At the r²SCAN+rVV10 level, tetragonal InTe<sub>4</sub>Y<sub>5</sub> (space group I4/m) shows a mean Bader basin volume V<sub>Bader</sub> of Y of 17.4 Å^3, a mean Bader basin volume V<sub>Bader</sub> of In of 41.6 Å^3 and a mean Bader basin volume V<sub>Bader</sub> of Te of 40.9 Å^3.
At the r²SCAN+rVV10 level, AlNSCl3 (space group P21/c) shows a mean Bader basin volume V<sub>Bader</sub> of Al of 4.4 Å^3, a mean Bader basin volume V<sub>Bader</sub> of N of 14.3 Å^3, a mean Bader basin volume V<sub>Bader</sub> of S of 18.9 Å^3 and a mean Bader basin volume V<sub>Bader</sub> of Cl of 34.0 Å^3.
According to r²SCAN+U, triclinic Fe<sub>7</sub>H<sub>4</sub>O<sub>24</sub>P<sub>6</sub> (space group P-1) has a mean Bader basin volume V<sub>Bader</sub> of Fe of 10.1 Å^3, a mean Bader basin volume V<sub>Bader</sub> of H of 1.2 Å^3, a mean Bader basin volume V<sub>Bader</sub> of P of 2.8 Å^3 and a mean Bader basin volume V<sub>Bader</sub> of O of 14.3 Å^3.
At the DFT-r2SCAN level, Ti2FeNiIr2Al2 (space group P-4m2) shows a mean Bader basin volume V<sub>Bader</sub> of Ti of 8.8 Å^3, a mean Bader basin volume V<sub>Bader</sub> of Fe of 14.1 Å^3, a mean Bader basin volume V<sub>Bader</sub> of Ni of 14.2 Å^3, a mean Bader basin volume V<sub>Bader</sub> of Ir of 25.2 Å^3 and a mean Bader basin volume V<sub>Bader</sub> of Al of 5.5 Å^3.
According to DFT-r2SCAN, CaYCo2Si4 (space group Amm2) has a mean Bader basin volume V<sub>Bader</sub> of Ca of 12.6 Å^3, a mean Bader basin volume V<sub>Bader</sub> of Y of 14.7 Å^3, a mean Bader basin volume V<sub>Bader</sub> of Co of 15.4 Å^3 and a mean Bader basin volume V<sub>Bader</sub> of Si of 18.2 Å^3.
According to DFT-r2SCAN, PdAuZnGa (space group F-43m) has a mean Bader basin volume V<sub>Bader</sub> of Pd of 17.1 Å^3, a mean Bader basin volume V<sub>Bader</sub> of Au of 19.7 Å^3, a mean Bader basin volume V<sub>Bader</sub> of Zn of 11.2 Å^3 and a mean Bader basin volume V<sub>Bader</sub> of Ga of 12.3 Å^3.
At the r²SCAN+U level, monoclinic AgF<sub>6</sub>Ni (space group P2<sub>1</sub>/c) shows a mean Bader basin volume V<sub>Bader</sub> of Ag of 12.3 Å^3, a mean Bader basin volume V<sub>Bader</sub> of Ni of 7.0 Å^3 and a mean Bader basin volume V<sub>Bader</sub> of F of 13.2 Å^3.
At the DFT-r2SCAN level, ScPd9Ga2 (space group P4/mmm) shows a mean Bader basin volume V<sub>Bader</sub> of Sc of 9.8 Å^3, a mean Bader basin volume V<sub>Bader</sub> of Pd of 16.2 Å^3 and a mean Bader basin volume V<sub>Bader</sub> of Ga of 12.0 Å^3.
According to DFT-r2SCAN, tetragonal Cu<sub>6</sub>Ge<sub>2</sub>Sr (space group P4/mmm) has a mean Bader basin volume V<sub>Bader</sub> of Sr of 17.8 Å^3, a mean Bader basin volume V<sub>Bader</sub> of Cu of 13.2 Å^3 and a mean Bader basin volume V<sub>Bader</sub> of Ge of 20.7 Å^3.
At the r²SCAN+rVV10 level, monoclinic Ca<sub>3</sub>Na<sub>2</sub>PaTe<sub>6</sub> (space group C2/m) shows a mean Bader basin volume V<sub>Bader</sub> of Na of 9.9 Å^3, a mean Bader basin volume V<sub>Bader</sub> of Ca of 14.8 Å^3, a mean Bader basin volume V<sub>Bader</sub> of Pa of 23.5 Å^3 and a mean Bader basin volume V<sub>Bader</sub> of Te of 49.1 Å^3.
At the DFT-r2SCAN level, rhombohedral CaPd<sub>4</sub>Sn<sub>2</sub>Zn (space group R-3m) shows a mean Bader basin volume V<sub>Bader</sub> of Ca of 13.4 Å^3, a mean Bader basin volume V<sub>Bader</sub> of Pd of 20.3 Å^3, a mean Bader basin volume V<sub>Bader</sub> of Zn of 11.6 Å^3 and a mean Bader basin volume V<sub>Bader</sub> of Sn of 20.2 Å^3.
According to DFT-r2SCAN, hexagonal Pd<sub>3</sub>Rh<sub>2</sub>Ti<sub>3</sub> (space group P-62m) has a mean Bader basin volume V<sub>Bader</sub> of Ti of 9.6 Å^3, a mean Bader basin volume V<sub>Bader</sub> of Rh of 18.5 Å^3 and a mean Bader basin volume V<sub>Bader</sub> of Pd of 18.6 Å^3.
According to r²SCAN+U+rVV10, trigonal BaCl<sub>6</sub>V<sub>2</sub> (space group P-31m) has a mean Bader basin volume V<sub>Bader</sub> of Ba of 27.9 Å^3, a mean Bader basin volume V<sub>Bader</sub> of V of 11.4 Å^3 and a mean Bader basin volume V<sub>Bader</sub> of Cl of 31.3 Å^3.
At the DFT-r2SCAN level, tetragonal MgRhZn<sub>2</sub> (space group P4/mmm) shows a mean Bader basin volume V<sub>Bader</sub> of Mg of 5.2 Å^3, a mean Bader basin volume V<sub>Bader</sub> of Rh of 21.4 Å^3 and a mean Bader basin volume V<sub>Bader</sub> of Zn of 15.4 Å^3.
According to DFT-r2SCAN, tetragonal Cr<sub>2</sub>Pd<sub>9</sub>Pt (space group P4/mmm) has a mean Bader basin volume V<sub>Bader</sub> of Cr of 10.6 Å^3, a mean Bader basin volume V<sub>Bader</sub> of Pd of 15.5 Å^3 and a mean Bader basin volume V<sub>Bader</sub> of Pt of 17.1 Å^3.
At the DFT-r2SCAN level, rhombohedral CeCm<sub>4</sub>N<sub>5</sub> (space group R-3m) shows a mean Bader basin volume V<sub>Bader</sub> of Ce of 17.5 Å^3, a Bader basin volume averaged over Cm sites of 17.8 Å^3 and a mean Bader basin volume V<sub>Bader</sub> of N of 14.3 Å^3.